| compound | case | functional | remark | result |
|---|---|---|---|---|
| wurtzite aluminium nitride | Os incorporated on the Al sublattice, N↑ − N↓ equivalent to 0 μB at q = +1 and 1 μB at q = 0 | HISS | from an extrapolated curve; such barriers missed their lab check, and real ones can be far lower | classical electron trapping barrier from configuration-coordinate potential energy curves, defect charge +1 before capture 1.60 eV |
| polar o-Hf0.5Zr0.5O2 co-doped on the cation sublattice with La (3.12%) and P (3.12%) | zero stress, one Hf15Zr15LaPO64 SQS supercell, coherent switching path through the t-phase | HSE06 on r²SCAN+rVV10 geometries | not checked against measurements | switching barrier Eb 28.9 meV per formula unit |